Calculated properties

According to PBEsol on HSE06 geometries, F on O's site next to Zn on Ga's site in β-Ga2O3 in C2/m (charge +1, spin 1/2, on the Ga site with 4 O at a mean 1.84 Å and the O site with 3 Ga at a mean 1.91 Å, about C1 symmetry, nucleus: Ga with 6 O at 1.92 to 2.07 Å, 2.03 Å from the atom with the most spin) (remark: the sign means little, as η is near 1) has a quadrupole coupling eQVzz/h of ⁶⁹Ga of 9.78 MHz.

According to DD-PBE0 on HSE06 geometries, Sc on Ga's site next to interstitial N in wurtzite GaN in P63mc (charge +2, spin 1/2, about Cs symmetry, nucleus: Ga with 4 N at 1.92 to 1.97 Å, 4.68 Å from the atom with the most spin, mean of 2 alike) (remark: the sign means little, as η is near 1) has a quadrupole coupling eQVzz/h of ⁶⁹Ga of -10.0 MHz.